formula  symmetry  method  remark  result
triclinic Mn2F5  No. 2  r2SCAN+U  -  incompressibility 68 GPa
hexagonal Rb4BaW3O12  No. 173  r2SCAN  without LO-TO splitting  highest phonon wavenumber at q = 0 (without LO–TO splitting) 945 1/cm